Calculations on Mo2PtRh in Pmm2, #25 with BEEF-vdW yield a ΔH_f of -0.3 eV per atom.
Calculations on LiScS2 in I41/amd, #141 with PBEsol yield a ΔH_f of -1.8 eV per atom.
With PBEsol+D3(BJ), we obtain for ordered InSbTe0.5S1.5Se in Pm, #6 (remark: doubtful: it includes the strain energy of another functional's geometry) a ΔH_f of -0.2 eV per atom.
With HSE06, we obtain for Ta5Co in Cmmm, #65 a ΔH_f of 0.0 eV per atom.
With SOGGA, we obtain for CsZnBiBr6 in P312, #149 a ΔH_f of -1.1 eV per atom.
Calculations on ordered Mg0.25Cd0.5Zn0.25Te in R3m, #160 with r²SCAN+SOC yield a ΔH_f of -0.7 eV per atom.
With N12, we obtain for Ni3AuSn2 in P6/mmm a ΔH_f of -0.2 eV per atom.
Calculations on MgY3N in Pm-3m, #221 with r²SCAN yield a ΔH_f of -0.8 eV per atom.